Formula, Symmetry, Case, Functional, Remark, Surface energy σ [J m⁻²]
Nb-Rh compound NbRh3, Pm-3m, "(311) face, 5.8 Å film", PET-OMat-S (machine-learned potential), -, 2.58
Tl2SeCl2Br4, I4/m, "(101) surface, 17.4 Å film", DFT (r2SCAN), doubtful: it includes the strain energy of another functional's geometry, 0.06
RuNbO4, P-421m, "(100) surface, 4.8 Å film", DFT (r2SCAN), -, 1.48
rutile IrO2, -, "(101) face, 10.3 Å film", MACE-MPA-0 (machine-learned potential), -, 1.73
YNi2Zn4, I4/mmm, "(101) surface, 11.7 Å film", hybrid DFT (HSE06), doubtful: it includes the strain energy of another functional's geometry, 1.48
Sc6RuGe2, P-62m, "(10-10) surface, 18.7 Å film", hybrid DFT (HSE06), doubtful: it includes the strain energy of another functional's geometry, 1.27
Si5C3, P3m1, "(11-20) face, 7.9 Å film", DFT (r2SCAN), -, 1.43
Pt-Pd-Cu compound PtPd2Cu, Cmcm, "(001) face, 3.8 Å film", hybrid DFT (HSE06), doubtful: it includes the strain energy of another functional's geometry, 1.57
Co-Pd-Ni compound Co6PdNi, P3m1, "(11-20) face, 5.0 Å film", EAM (force field), -, 2.09
BaNi3P2, C2/m, "(100) surface, 6.6 Å film", r2SCAN+rVV10, -, 1.18
Ti-Ir-Pt compound TiIrPt, P6_3/mmc, "(10-10) face, 11.3 Å film", r2SCAN+D3(BJ)-ATM+SOC, doubtful: it includes the strain energy of another functional's geometry, 2.37
Ga2Al3As2Sb3, R3m, "(11-20) face, 8.4 Å film", PET-OMAD-S+D3(BJ) (machine-learned potential), -, 0.82
Cu-Zn-Ga compound CuZn3Ga, Cmcm, "(100) face, 4.3 Å film", DFT (r2SCAN), -, 0.91
MnSe2O5, C2/c, "(001) face, 12.7 Å film", r2SCAN+rVV10, doubtful: it includes the strain energy of another functional's geometry, 0.38
Fe-Ga compound Fe8Ga, I4/mmm, "(110) face, 17.9 Å film", MACE-MPA-0 (machine-learned potential), -, 2.53
Ti6MoCu, I4/mmm, "(100) surface, 4.3 Å film", SOGGA, doubtful: it includes the strain energy of another functional's geometry, 2.02
Nb-Ru-Au compound NbRuAu, Cmcm, "(100) face, 6.1 Å film", DFT-PBEsol, -, 2.28
Nb2VMo, F-43m, "(110) surface, 4.5 Å film", DFT-PBEsol, -, 2.53
D019 La3Al, -, "(0001) face, 13.4 Å film", DFT (LDA), doubtful: it includes the strain energy of another functional's geometry, 0.98
Ag-Cu compound AgCu2, I4/mmm, "(110) face, 3.8 Å film", DFT-PBEsol, -, 1.44
Ru-Ir compound RuIr3, Pm-3m, "(111) face, 8.8 Å film", DFT-PBEsol, -, 2.75
Ag-Cu compound Ag3Cu, P-6m2, "(11-20) face, 4.2 Å film", DFT (r2SCAN), -, 1.11
HfS, I41md, "(110) surface, 11.9 Å film", HSEsol, doubtful: it includes the strain energy of another functional's geometry, 1.98
Ca6GaAl, I4/mmm, "(100) surface, 7.9 Å film", HISS, doubtful: it includes the strain energy of another functional's geometry, 0.56
Mn-Ni-Sn compound MnNiSn, P6_3/mmc, "(10-10) face, 11.2 Å film", DFT-PBEsol, -, 1.64
TiGeN2O, Cc, "(010) face, 6.0 Å film", DFT-PBEsol, -, 1.40
zirconium selenide Zr3Se4, C2/m, "(001) face, 11.8 Å film", PET-MAD-S 1.6 (machine-learned potential), -, 1.32
Ce-In compound Ce2In, P6_3/mmc, "(11-20) face, 5.4 Å film", SevenNet-l3i5 (machine-learned potential), -, 0.32
LaCo2Ga5, Immm, "(010) surface, 6.8 Å film", hybrid DFT (HSE06), doubtful: it includes the strain energy of another functional's geometry, 1.30
CaRhGeSi2, I4mm, "(100) face, 8.3 Å film", SCAN+rVV10, doubtful: it includes the strain energy of another functional's geometry, 1.24
Sc-In-Ga compound Sc5In4Ga, P4/mmm, "(101) face, 9.4 Å film", r2SCAN+SOC, doubtful: it includes the strain energy of another functional's geometry, 1.38
Ta-W-Co compound TaWCo4, P6_3mc, "(10-10) face, 4.0 Å film", DFT (r2SCAN), -, 2.72